Relaxed structures from a DFT study of Cl on C's site at the Si core of the basal 90° Shockley partial in SiC (P63mc)

They can include metastable forms and reference structures, such as a clean host or a free molecule. Learned potentials proposed many of the starting structures, and made any amorphous part.

The defect in the dipole's cell (C447ClSi448, net moment 1 μB), relaxed in r2SCAN:
896
Lattice="19.5527 -20.1928 -1.5565 17.7566 20.1928 1.5522 0 0 12.3107" pbc="T T T"
Si 8.973 -2.386 -0.185
C 8.887 -5.503 -0.063
C 17.585 -17.962 -0.018
Si 19.375 -17.342 -0.013
C 19.459 -15.45 -0.013
Si 15.951 -14.781 -0.015
Si 21.247 -14.828 -0.014
C 15.977 -12.893 -0.013
C 21.285 -12.927 -0.016
Si 14.212 -12.262 -0.014
Si 19.515 -12.29 -0.014
Si 24.853 -12.32 -0.022
C 14.206 -10.392 -0.013
C 19.519 -10.399 -0.013
C 24.862 -10.411 -0.017
Si 12.43 -9.783 -0.014
Si 17.742 -9.764 -0.012
Si 23.077 -9.772 -0.014
Si 28.432 -9.773 -0.02
C 12.41 -7.911 -0.019
C 17.716 -7.873 -0.011
C 23.061 -7.868 -0.011
C 28.438 -7.847 -0.016
Si 8.881 -7.351 -0.035
Si 14.169 -7.279 -0.012
Si 19.485 -7.245 -0.01
Si 24.84 -7.233 -0.012
Si 30.228 -7.212 -0.023
C 14.127 -5.403 -0.008
C 19.429 -5.356 -0.006
C 24.796 -5.337 -0.009
C 30.25 -5.293 -0.029
Si 10.642 -4.885 -0.019
Si 5.406 -4.813 -0.022
Si 15.872 -4.747 -0.005
Si 21.193 -4.716 -0.007
Si 26.578 -4.706 -0.023
Si 32.072 -4.686 -0.018
C 10.651 -3.055 -0.008
C 5.489 -2.928 -0.02
C 15.772 -2.857 0.004
C 21.079 -2.821 -0.005
C 26.471 -2.819 -0.037
C 32.149 -2.781 -0.024
Si 13.988 -2.253 0.005
Si 3.789 -2.24 0.009
Si 19.263 -2.203 0.001
Si 24.622 -2.15 -0.005
Si 30.357 -2.092 -0.045
C 13.786 -0.366 0.03
C 19.061 -0.317 0.01
C 24.32 -0.269 -0.011
C 36.01 -0.303 -0.006
C 4.056 -0.349 0.07
Si 5.933 0.24 0.121
Si 11.993 0.228 0.072
Si 27.48 0.486 0.276
Si 9.407 0.203 1.202
C 8.07 -3.028 1.362
Si 25.252 0.486 1.435
Si 29.84 0.523 1.356
C 8.971 2.093 1.412
C 20.235 -17.981 1.53
C 22.123 -15.471 1.527
C 16.814 -15.424 1.523
Si 23.923 -14.858 1.52
Si 18.591 -14.806 1.524
C 13.332 -12.866 1.527
C 18.627 -12.911 1.525
C 23.954 -12.948 1.519
Si 16.863 -12.273 1.525
Si 22.179 -12.304 1.524
C 11.55 -10.402 1.526
C 16.861 -10.392 1.526
C 22.186 -10.407 1.525
C 27.538 -10.42 1.519
Si 9.772 -9.802 1.524
Si 15.085 -9.77 1.527
Si 20.406 -9.768 1.527
Si 25.757 -9.771 1.522
C 9.763 -7.939 1.511
C 15.061 -7.889 1.526
C 20.383 -7.869 1.529
C 25.752 -7.854 1.527
Si 11.528 -7.321 1.526
Si 16.822 -7.255 1.529
Si 22.158 -7.24 1.529
Si 27.54 -7.209 1.526
C 6.254 -5.456 1.515
C 11.507 -5.461 1.529
C 16.769 -5.371 1.533
C 22.106 -5.345 1.532
C 27.531 -5.289 1.528
Si 8.027 -4.877 1.457
Si 13.239 -4.785 1.53
Si 18.523 -4.729 1.534
Si 23.88 -4.703 1.533
Si 29.364 -4.661 1.516
C 2.886 -2.873 1.54
C 13.166 -2.895 1.543
C 18.41 -2.836 1.539
C 23.766 -2.802 1.533
C 29.393 -2.746 1.492
Si 6.371 -2.36 1.525
Si 11.395 -2.31 1.527
Si 27.478 -2.334 1.453
Si 16.609 -2.218 1.545
Si 21.937 -2.188 1.537
Si 33.101 -2.166 1.52
C 1.346 -0.319 1.549
C 21.719 -0.303 1.542
C 33.355 -0.274 1.503
Si 19.911 0.323 1.548
Si 35.159 0.339 1.525
C 3.357 2.19 1.549
C 19.738 2.216 1.547
C 30.091 2.374 1.529
Si 5.185 2.792 1.542
Si 10.756 2.755 1.515
Si 16.159 2.82 1.549
Si 21.484 2.857 1.547
Si 31.873 2.926 1.529
C 5.251 4.691 1.533
C 10.691 4.656 1.53
C 16.071 4.711 1.545
C 21.405 4.744 1.55
C 31.934 4.806 1.537
Si 7.059 5.301 1.507
Si 12.473 5.313 1.539
Si 17.842 5.353 1.546
Si 28.434 5.471 1.547
C 7.078 7.221 1.524
C 12.446 7.223 1.54
C 17.8 7.249 1.545
C 23.122 7.278 1.549
C 28.429 7.333 1.543
Si 10.656 7.849 1.536
Si 16.014 7.869 1.543
Si 21.344 7.884 1.546
Si 26.654 7.922 1.548
C 10.658 9.766 1.538
C 16.006 9.764 1.543
C 21.329 9.763 1.543
C 26.644 9.781 1.538
Si 14.228 10.402 1.542
Si 19.558 10.394 1.543
Si 24.867 10.385 1.54
C 14.248 12.31 1.544
C 19.57 12.285 1.543
C 24.864 12.252 1.535
Si 16.037 12.93 1.544
Si 21.345 12.897 1.541
C 16.09 14.824 1.547
C 21.387 14.779 1.542
Si 17.887 15.449 1.547
Si 16.251 17.995 1.549
C 11.156 -0.421 1.593
C 16.395 -0.332 1.563
Si 3.153 0.299 1.566
Si 14.573 0.284 1.586
C 14.386 2.177 1.552
C 24.963 2.34 1.56
Si 26.701 2.952 1.6
C 26.685 4.827 1.583
Si 23.156 5.397 1.554
C 18 17.346 1.553
C 6.746 -0.525 1.757
C 8.277 -0.528 2.47
Cl 28.003 -0.566 2.706
Si 8.807 -2.358 2.905
Si 8.88 -7.337 3.045
C 8.876 -5.478 3.02
Si 10.616 -4.829 3.05
Si 30.352 -2.079 3.049
C 24.466 -0.254 3.028
C 30.707 -0.174 2.962
Si 32.516 0.386 3.024
Si 7.945 2.715 2.97
C 7.957 4.637 3.025
C 17.577 -17.96 3.059
Si 19.371 -17.342 3.065
C 19.457 -15.449 3.064
Si 15.965 -14.766 3.065
Si 21.245 -14.827 3.064
C 15.984 -12.885 3.066
C 21.283 -12.926 3.063
Si 14.214 -12.267 3.068
Si 19.514 -12.289 3.065
Si 24.855 -12.322 3.056
C 14.208 -10.396 3.067
C 19.519 -10.399 3.067
C 24.863 -10.412 3.062
Si 12.433 -9.788 3.064
Si 17.741 -9.765 3.067
Si 23.079 -9.771 3.064
Si 28.431 -9.77 3.06
C 12.417 -7.921 3.06
C 17.716 -7.874 3.068
C 23.063 -7.865 3.067
C 28.436 -7.842 3.067
Si 14.172 -7.279 3.064
Si 19.484 -7.245 3.069
Si 24.843 -7.228 3.067
Si 30.226 -7.207 3.068
C 14.13 -5.404 3.065
C 19.429 -5.356 3.073
C 24.803 -5.332 3.071
C 30.245 -5.285 3.072
Si 5.407 -4.819 3.064
Si 15.871 -4.745 3.072
Si 21.193 -4.716 3.072
Si 26.583 -4.681 3.082
Si 32.067 -4.682 3.065
C 5.494 -2.942 3.072
C 10.574 -2.935 3.057
C 15.769 -2.853 3.081
C 21.078 -2.823 3.076
C 26.505 -2.788 3.068
C 32.142 -2.776 3.063
Si 3.783 -2.25 3.079
Si 13.979 -2.247 3.087
Si 19.263 -2.203 3.078
Si 24.669 -2.151 3.052
C 3.974 -0.353 3.108
C 13.701 -0.366 3.142
C 19.055 -0.319 3.077
C 36.002 -0.301 3.07
Si 5.767 0.237 3.145
Si 0.505 0.32 3.09
Si 17.254 0.309 3.089
Si 22.59 0.348 3.057
C 6.071 2.127 3.066
C 11.666 2.119 3.087
C 17.077 2.203 3.085
C 22.373 2.238 3.086
C 32.714 2.277 3.064
Si 2.491 2.827 3.09
Si 13.457 2.781 3.091
Si 18.833 2.84 3.082
Si 24.092 2.912 3.096
Si 34.492 2.878 3.069
Si 29.312 3.033 3.094
C 13.38 4.679 3.081
C 18.746 4.727 3.083
C 24.043 4.79 3.099
C 29.313 4.876 3.087
Si 9.762 5.275 3.064
Si 15.16 5.333 3.084
Si 20.506 5.37 3.085
Si 25.789 5.449 3.1
Si 31.085 5.457 3.079
C 9.76 7.202 3.073
C 15.124 7.237 3.082
C 20.465 7.259 3.084
C 25.773 7.314 3.089
Si 7.979 7.854 3.067
Si 13.334 7.858 3.081
Si 18.685 7.876 3.083
Si 23.996 7.904 3.086
Si 29.314 7.93 3.081
C 13.331 9.766 3.081
C 18.672 9.763 3.082
C 23.983 9.77 3.08
Si 11.551 10.416 3.078
Si 16.898 10.398 3.081
Si 22.211 10.39 3.081
C 11.564 12.341 3.08
C 16.916 12.297 3.082
C 22.215 12.269 3.08
Si 18.697 12.917 3.082
Si 23.988 12.869 3.073
Si 13.36 12.954 3.081
C 18.75 14.807 3.084
C 13.401 14.857 3.082
Si 20.536 15.426 3.083
Si 15.213 15.47 3.083
C 15.316 17.37 3.085
Si 18.909 17.978 3.092
Si 11.823 0.219 3.188
C 27.558 2.403 3.214
Si 27.904 0.862 4.174
Si 8.34 0.211 4.293
C 8.056 -3.007 4.496
C 8.799 2.078 4.502
C 20.234 -17.98 4.603
C 22.122 -15.469 4.601
C 16.814 -15.428 4.604
Si 23.922 -14.856 4.595
Si 18.592 -14.808 4.606
C 13.325 -12.879 4.606
C 18.626 -12.912 4.605
C 23.954 -12.946 4.595
Si 16.862 -12.275 4.606
Si 22.179 -12.302 4.601
C 11.55 -10.402 4.604
C 16.86 -10.393 4.607
C 22.188 -10.404 4.604
C 27.538 -10.42 4.596
Si 9.773 -9.802 4.599
Si 15.085 -9.769 4.605
Si 20.407 -9.765 4.605
Si 25.758 -9.767 4.601
C 9.764 -7.941 4.584
C 15.06 -7.886 4.605
C 20.387 -7.865 4.608
C 25.755 -7.846 4.606
Si 11.527 -7.318 4.589
Si 16.821 -7.254 4.607
Si 22.163 -7.233 4.607
Si 27.541 -7.196 4.61
C 6.255 -5.462 4.596
C 11.505 -5.455 4.582
C 16.768 -5.37 4.611
C 22.115 -5.335 4.611
C 27.528 -5.27 4.622
Si 8.018 -4.867 4.556
Si 13.246 -4.795 4.604
Si 18.522 -4.728 4.612
Si 23.892 -4.685 4.61
Si 29.329 -4.609 4.606
C 2.888 -2.867 4.619
C 13.181 -2.916 4.615
C 18.409 -2.835 4.617
C 23.797 -2.778 4.61
C 29.331 -2.64 4.61
Si 11.414 -2.363 4.627
Si 6.375 -2.3 4.608
Si 16.611 -2.217 4.619
Si 21.947 -2.18 4.61
Si 33.109 -2.166 4.595
C 1.36 -0.319 4.637
C 16.409 -0.331 4.626
C 21.707 -0.297 4.588
C 33.337 -0.27 4.582
Si 14.599 0.286 4.642
Si 19.902 0.324 4.606
Si 35.15 0.341 4.602
Si 30.078 0.587 4.563
C 3.371 2.185 4.632
C 14.402 2.179 4.624
C 19.728 2.217 4.62
C 30.192 2.443 4.63
Si 10.687 2.682 4.599
Si 5.205 2.777 4.626
Si 16.167 2.823 4.623
Si 21.471 2.86 4.62
Si 31.932 2.971 4.616
C 10.658 4.616 4.61
C 5.259 4.681 4.614
C 16.076 4.712 4.621
C 21.4 4.747 4.623
C 31.96 4.836 4.619
Si 7.066 5.288 4.586
Si 12.456 5.293 4.617
Si 17.845 5.354 4.622
Si 23.146 5.413 4.626
Si 28.434 5.468 4.634
C 7.081 7.214 4.602
C 12.438 7.213 4.617
C 17.802 7.25 4.622
C 23.118 7.289 4.624
C 28.429 7.33 4.624
Si 10.654 7.85 4.612
Si 16.015 7.869 4.62
Si 21.341 7.888 4.623
Si 26.652 7.921 4.627
C 10.657 9.767 4.615
C 16.006 9.764 4.62
C 21.327 9.765 4.62
C 26.643 9.779 4.616
Si 14.229 10.404 4.618
Si 19.556 10.395 4.621
Si 24.867 10.387 4.618
C 14.248 12.312 4.618
C 19.569 12.285 4.621
C 24.865 12.256 4.612
Si 16.037 12.931 4.62
Si 21.344 12.897 4.619
C 16.089 14.827 4.621
C 21.386 14.778 4.62
Si 17.887 15.451 4.623
C 17.998 17.349 4.629
Si 16.246 17.997 4.624
Si 27.369 -2.064 4.653
C 6.595 -0.405 4.686
Si 3.181 0.295 4.664
Si 25.103 0.391 4.659
C 24.954 2.297 4.651
Si 26.634 3.045 4.699
C 26.661 4.875 4.663
C 11.026 -0.534 4.837
C 26.813 -0.243 5.058
C 9.483 -0.555 5.513
Si 8.973 -2.386 5.97
C 17.591 -17.963 6.14
Si 19.379 -17.342 6.144
C 19.461 -15.45 6.143
Si 15.947 -14.789 6.142
Si 21.248 -14.827 6.142
C 15.973 -12.9 6.142
C 21.285 -12.926 6.141
Si 14.209 -12.267 6.143
Si 19.515 -12.289 6.142
Si 24.853 -12.318 6.134
C 14.205 -10.395 6.142
C 19.52 -10.398 6.144
C 24.863 -10.409 6.139
Si 12.43 -9.782 6.141
Si 17.743 -9.763 6.144
Si 23.082 -9.764 6.142
Si 28.432 -9.771 6.136
C 12.41 -7.91 6.136
C 17.717 -7.872 6.146
C 23.07 -7.855 6.145
C 28.441 -7.846 6.142
Si 8.881 -7.351 6.12
Si 14.169 -7.278 6.143
Si 19.486 -7.243 6.147
Si 24.853 -7.211 6.145
Si 30.231 -7.213 6.133
C 8.887 -5.503 6.092
C 14.127 -5.402 6.147
C 19.43 -5.353 6.15
C 30.257 -5.297 6.127
Si 10.642 -4.885 6.137
Si 5.406 -4.813 6.133
Si 21.195 -4.711 6.149
Si 32.077 -4.692 6.137
C 10.652 -3.055 6.147
C 5.489 -2.927 6.135
C 21.079 -2.815 6.15
C 32.166 -2.787 6.133
Si 30.382 -2.116 6.121
C 36.005 -0.302 6.138
C 30.712 -0.222 6.11
Si 32.534 0.374 6.135
C 11.693 2.12 6.142
Si 7.956 2.719 6.089
C 7.961 4.64 6.124
Si 9.762 5.278 6.143
Si 7.979 7.855 6.144
C 24.821 -5.301 6.152
Si 15.872 -4.746 6.15
Si 26.611 -4.636 6.18
C 15.772 -2.856 6.159
C 26.557 -2.712 6.235
Si 13.988 -2.253 6.16
Si 3.788 -2.24 6.164
Si 19.263 -2.2 6.154
Si 24.639 -2.125 6.178
C 13.788 -0.366 6.185
C 4.056 -0.348 6.224
C 19.059 -0.314 6.157
C 24.216 -0.259 6.152
Si 11.993 0.228 6.227
Si 0.498 0.321 6.16
Si 17.245 0.31 6.169
Si 22.478 0.347 6.152
C 6.102 2.136 6.182
C 17.073 2.202 6.165
C 22.341 2.244 6.163
C 27.519 2.336 6.218
C 32.719 2.265 6.155
Si 2.488 2.83 6.164
Si 13.47 2.793 6.154
Si 18.831 2.838 6.163
Si 24.053 2.943 6.169
Si 34.497 2.874 6.157
Si 29.286 2.969 6.186
C 13.386 4.686 6.156
C 18.746 4.726 6.162
C 24.027 4.811 6.165
C 29.296 4.836 6.171
Si 15.164 5.337 6.158
Si 20.505 5.37 6.164
Si 31.073 5.438 6.159
Si 25.775 5.464 6.193
C 9.761 7.205 6.15
C 15.126 7.238 6.158
C 20.466 7.26 6.162
C 25.768 7.324 6.172
Si 13.336 7.857 6.155
Si 18.685 7.876 6.161
Si 23.991 7.908 6.165
Si 29.313 7.931 6.161
C 13.333 9.763 6.155
C 18.671 9.764 6.16
C 23.981 9.773 6.158
Si 11.554 10.411 6.154
Si 16.897 10.398 6.159
Si 22.209 10.391 6.159
C 11.57 12.33 6.155
C 16.916 12.298 6.159
C 22.214 12.27 6.157
Si 18.697 12.918 6.159
Si 23.988 12.866 6.153
Si 13.363 12.951 6.156
C 18.75 14.809 6.161
C 13.407 14.853 6.155
Si 20.536 15.429 6.161
Si 15.215 15.47 6.159
C 15.321 17.37 6.16
Si 18.91 17.979 6.171
Si 5.933 0.24 6.276
Si 27.104 0.524 6.712
Si 9.407 0.203 7.357
C 8.07 -3.028 7.517
Si 8.027 -4.877 7.612
Si 25.023 0.541 7.638
C 8.971 2.093 7.567
C 20.239 -17.982 7.686
C 22.124 -15.47 7.682
C 16.813 -15.429 7.679
Si 23.923 -14.857 7.675
Si 18.59 -14.808 7.68
C 13.328 -12.874 7.681
C 18.625 -12.912 7.68
C 23.954 -12.947 7.674
Si 16.86 -12.277 7.68
Si 22.18 -12.301 7.679
C 11.55 -10.401 7.681
C 16.86 -10.395 7.681
C 22.189 -10.401 7.681
C 27.539 -10.42 7.674
Si 9.772 -9.802 7.68
Si 15.085 -9.77 7.681
Si 20.407 -9.765 7.682
Si 25.759 -9.765 7.677
C 9.763 -7.938 7.667
C 15.061 -7.889 7.681
C 20.387 -7.866 7.685
C 25.759 -7.844 7.682
Si 11.528 -7.321 7.681
Si 16.822 -7.254 7.684
Si 22.163 -7.233 7.684
Si 27.547 -7.202 7.684
C 6.254 -5.456 7.67
C 11.507 -5.461 7.685
C 16.768 -5.37 7.688
C 22.111 -5.337 7.688
C 27.555 -5.283 7.693
Si 13.239 -4.784 7.686
Si 18.522 -4.727 7.689
Si 23.885 -4.686 7.688
Si 29.382 -4.665 7.679
C 2.886 -2.873 7.694
C 13.166 -2.894 7.698
C 18.409 -2.833 7.694
C 23.764 -2.791 7.695
C 29.458 -2.766 7.68
Si 6.371 -2.36 7.68
Si 11.395 -2.31 7.682
Si 16.609 -2.216 7.7
Si 21.93 -2.18 7.695
Si 33.12 -2.174 7.678
Si 27.659 -2.114 7.748
C 11.157 -0.421 7.748
C 1.345 -0.319 7.7
C 16.397 -0.331 7.719
C 21.679 -0.296 7.705
C 33.384 -0.28 7.66
Si 3.153 0.299 7.719
Si 14.574 0.285 7.741
Si 19.889 0.325 7.707
Si 35.177 0.337 7.679
Si 29.951 0.397 7.681
C 3.357 2.19 7.703
C 14.387 2.177 7.707
C 19.725 2.218 7.705
C 30.095 2.295 7.711
C 24.897 2.403 7.72
Si 5.185 2.792 7.697
Si 10.756 2.755 7.67
Si 16.159 2.82 7.704
Si 21.468 2.863 7.707
Si 31.872 2.902 7.697
C 5.252 4.692 7.689
C 10.691 4.657 7.685
C 16.072 4.711 7.7
C 21.398 4.748 7.707
C 31.927 4.787 7.696
C 26.667 4.851 7.728
Si 7.059 5.302 7.662
Si 12.473 5.313 7.695
Si 17.843 5.353 7.701
Si 23.145 5.408 7.714
Si 28.428 5.471 7.705
C 7.078 7.222 7.679
C 12.446 7.223 7.695
C 17.801 7.249 7.7
C 23.118 7.286 7.706
C 28.426 7.333 7.698
Si 10.657 7.849 7.691
Si 16.015 7.868 7.699
Si 21.341 7.887 7.702
Si 26.651 7.927 7.706
C 10.659 9.767 7.693
C 16.006 9.764 7.698
C 21.327 9.765 7.699
C 26.644 9.785 7.695
Si 14.228 10.402 7.696
Si 19.556 10.395 7.698
Si 24.865 10.386 7.696
C 14.248 12.31 7.695
C 19.569 12.286 7.698
C 24.864 12.253 7.69
Si 16.036 12.93 7.697
Si 21.344 12.898 7.696
C 16.09 14.825 7.698
C 21.386 14.78 7.697
Si 17.887 15.449 7.701
C 17.999 17.346 7.705
Si 16.249 17.996 7.7
Si 26.654 2.997 7.766
C 6.745 -0.525 7.912
C 28.197 -0.26 7.924
C 8.277 -0.528 8.626
Si 8.807 -2.358 9.06
Si 7.945 2.715 9.126
C 17.584 -17.962 9.217
Si 19.374 -17.341 9.221
C 19.458 -15.449 9.219
Si 15.957 -14.775 9.219
Si 21.245 -14.826 9.219
C 15.981 -12.891 9.22
C 21.283 -12.926 9.217
Si 14.213 -12.267 9.22
Si 19.513 -12.289 9.219
Si 24.855 -12.321 9.211
C 14.208 -10.396 9.22
C 19.519 -10.398 9.22
C 24.865 -10.41 9.215
Si 12.433 -9.788 9.219
Si 17.741 -9.765 9.221
Si 23.082 -9.766 9.219
Si 28.433 -9.774 9.214
C 12.417 -7.921 9.215
C 17.716 -7.874 9.222
C 23.071 -7.855 9.222
C 28.443 -7.85 9.219
Si 8.88 -7.337 9.201
Si 14.171 -7.279 9.218
Si 19.484 -7.245 9.223
Si 24.854 -7.213 9.221
Si 30.232 -7.214 9.224
C 8.876 -5.478 9.175
C 14.13 -5.403 9.22
C 19.428 -5.355 9.227
C 24.823 -5.303 9.222
C 30.259 -5.295 9.232
Si 5.406 -4.819 9.219
Si 10.615 -4.829 9.205
Si 15.871 -4.745 9.227
Si 21.191 -4.714 9.227
Si 32.084 -4.698 9.224
Si 26.614 -4.638 9.216
C 5.494 -2.942 9.227
C 10.573 -2.935 9.212
C 15.769 -2.852 9.236
C 21.07 -2.821 9.231
C 32.181 -2.801 9.228
C 26.561 -2.705 9.207
Si 3.783 -2.25 9.234
Si 13.979 -2.247 9.243
Si 19.259 -2.202 9.235
Si 24.666 -2.13 9.203
Si 30.409 -2.11 9.218
C 19.051 -0.316 9.244
C 36.015 -0.303 9.227
C 24.369 -0.248 9.202
C 30.834 -0.243 9.168
Si 0.512 0.319 9.246
Si 17.251 0.31 9.25
Si 22.54 0.352 9.231
Si 32.579 0.364 9.206
C 6.071 2.127 9.221
C 11.666 2.119 9.242
C 17.075 2.203 9.243
C 22.354 2.243 9.248
C 32.721 2.261 9.228
Si 2.493 2.827 9.246
Si 13.457 2.781 9.246
Si 18.831 2.84 9.243
Si 34.496 2.874 9.228
Si 29.285 3.008 9.244
C 7.957 4.637 9.18
C 13.381 4.679 9.236
C 18.746 4.728 9.242
C 29.304 4.861 9.234
Si 9.762 5.275 9.219
Si 15.161 5.333 9.239
Si 20.505 5.371 9.246
Si 31.076 5.446 9.235
C 9.76 7.203 9.228
C 15.125 7.237 9.238
C 20.465 7.26 9.242
C 25.769 7.318 9.245
Si 7.979 7.854 9.222
Si 13.335 7.858 9.236
Si 18.685 7.876 9.239
Si 23.993 7.906 9.244
Si 29.313 7.93 9.236
C 13.333 9.765 9.236
C 18.672 9.764 9.237
C 23.982 9.772 9.237
Si 11.553 10.414 9.233
Si 16.897 10.398 9.236
Si 22.209 10.39 9.237
C 11.567 12.337 9.235
C 16.916 12.297 9.236
C 22.214 12.27 9.235
Si 13.364 12.949 9.235
Si 18.697 12.917 9.237
Si 23.988 12.869 9.229
C 13.408 14.85 9.235
C 18.749 14.807 9.239
Si 20.535 15.426 9.238
Si 15.219 15.466 9.238
C 15.329 17.364 9.24
Si 18.908 17.978 9.246
C 3.972 -0.352 9.263
C 13.702 -0.365 9.298
Si 5.766 0.237 9.3
Si 11.823 0.219 9.343
C 27.538 2.374 9.295
Si 24.066 2.937 9.272
C 24.031 4.807 9.263
Si 25.782 5.453 9.265
Si 27.899 0.557 9.601
Si 8.34 0.211 10.448
Si 29.995 0.552 10.63
Si 23.922 -14.856 10.75
C 23.954 -12.946 10.749
C 9.764 -7.941 10.739
Si 11.527 -7.319 10.745
C 11.505 -5.455 10.738
Si 8.018 -4.867 10.711
C 8.056 -3.007 10.651
C 23.783 -2.784 10.749
C 29.324 -2.633 10.745
C 8.799 2.078 10.657
Si 7.066 5.288 10.741
C 20.235 -17.98 10.76
C 22.122 -15.469 10.756
C 16.812 -15.428 10.758
Si 18.59 -14.808 10.759
C 13.329 -12.871 10.759
C 18.626 -12.912 10.759
Si 16.861 -12.275 10.759
Si 22.179 -12.303 10.755
C 11.55 -10.402 10.758
C 16.86 -10.393 10.76
C 22.187 -10.405 10.756
C 27.538 -10.421 10.75
Si 9.773 -9.803 10.754
Si 15.085 -9.768 10.759
Si 20.407 -9.766 10.759
Si 25.758 -9.769 10.754
C 15.06 -7.886 10.759
C 20.386 -7.867 10.761
C 25.755 -7.849 10.759
Si 16.821 -7.254 10.761
Si 22.161 -7.235 10.761
Si 27.543 -7.206 10.754
C 6.255 -5.462 10.752
C 16.767 -5.37 10.765
C 22.112 -5.339 10.763
C 27.533 -5.284 10.754
Si 13.246 -4.795 10.76
Si 18.521 -4.728 10.767
Si 23.887 -4.689 10.759
Si 29.331 -4.615 10.754
C 2.889 -2.867 10.775
C 13.181 -2.916 10.77
C 18.407 -2.836 10.773
Si 11.414 -2.363 10.782
Si 6.375 -2.3 10.763
Si 16.61 -2.218 10.776
Si 21.939 -2.183 10.763
Si 33.126 -2.171 10.76
Si 27.365 -2.081 10.792
C 6.594 -0.405 10.842
C 1.362 -0.319 10.795
C 16.408 -0.332 10.786
C 21.709 -0.3 10.769
C 33.383 -0.28 10.752
Si 3.182 0.295 10.821
Si 14.598 0.286 10.799
Si 19.903 0.324 10.777
Si 35.172 0.338 10.766
Si 25.147 0.384 10.769
C 3.372 2.185 10.788
C 14.402 2.179 10.781
C 19.73 2.217 10.783
C 24.969 2.283 10.787
C 30.154 2.409 10.769
Si 10.687 2.682 10.754
Si 5.206 2.777 10.781
Si 16.166 2.823 10.781
Si 21.474 2.859 10.788
Si 31.904 2.948 10.767
Si 26.675 2.984 10.824
C 10.658 4.616 10.765
C 5.259 4.681 10.769
C 16.076 4.712 10.778
C 21.401 4.746 10.786
C 26.666 4.846 10.795
C 31.949 4.821 10.77
Si 12.456 5.293 10.772
Si 17.844 5.354 10.78
Si 23.148 5.412 10.795
Si 28.427 5.468 10.778
C 7.081 7.214 10.757
C 12.438 7.212 10.772
C 17.802 7.249 10.778
C 23.118 7.288 10.786
C 28.427 7.332 10.774
Si 10.655 7.848 10.768
Si 16.016 7.869 10.776
Si 21.342 7.888 10.781
Si 26.651 7.919 10.783
C 10.659 9.765 10.77
C 16.007 9.764 10.775
C 21.327 9.765 10.777
C 26.642 9.779 10.772
Si 14.229 10.403 10.774
Si 19.556 10.395 10.776
Si 24.867 10.387 10.774
C 14.249 12.31 10.775
C 19.568 12.285 10.776
C 24.865 12.256 10.767
Si 16.038 12.93 10.776
Si 21.344 12.897 10.775
C 16.092 14.824 10.777
C 21.385 14.778 10.775
Si 17.889 15.449 10.779
C 18.003 17.347 10.785
Si 16.254 17.994 10.782
C 26.896 -0.247 10.893
C 11.026 -0.534 10.992
C 9.483 -0.555 11.668
C 30.712 -0.21 12.205
Si 7.956 2.719 12.245
Si 0.5 0.321 12.321
Si 17.246 0.309 12.328
Si 22.544 0.342 12.313
Si 32.524 0.373 12.27
C 6.102 2.136 12.338
C 11.693 2.119 12.298
C 17.074 2.202 12.323
C 22.372 2.237 12.321
C 32.71 2.265 12.304
C 27.53 2.39 12.348
Si 2.489 2.83 12.32
Si 13.469 2.793 12.31
Si 18.833 2.837 12.322
Si 24.098 2.913 12.325
Si 34.49 2.873 12.308
Si 29.269 3.008 12.301
C 7.961 4.64 12.279
C 13.385 4.686 12.312
C 18.746 4.726 12.32
C 24.043 4.789 12.325
C 29.302 4.865 12.311
Si 9.762 5.278 12.299
Si 15.163 5.337 12.314
Si 20.506 5.369 12.322
Si 25.796 5.434 12.342
Si 31.074 5.448 12.309
C 9.761 7.204 12.306
C 15.126 7.238 12.314
C 20.465 7.259 12.319
C 25.775 7.306 12.326
Si 7.979 7.854 12.299
Si 13.336 7.857 12.31
Si 18.685 7.876 12.317
Si 23.998 7.901 12.322
Si 29.313 7.93 12.313
C 13.334 9.763 12.311
C 18.672 9.763 12.316
C 23.985 9.769 12.314
Si 11.554 10.409 12.311
Si 16.898 10.398 12.315
Si 22.211 10.388 12.315
C 11.572 12.327 12.313
C 16.916 12.297 12.315
C 22.215 12.268 12.313
Si 13.365 12.947 12.315
Si 18.697 12.917 12.316
Si 23.989 12.866 12.308
C 13.412 14.848 12.318
C 18.75 14.808 12.318
Si 20.536 15.428 12.317
Si 15.22 15.466 12.318
C 15.332 17.363 12.321
Si 18.911 17.978 12.328
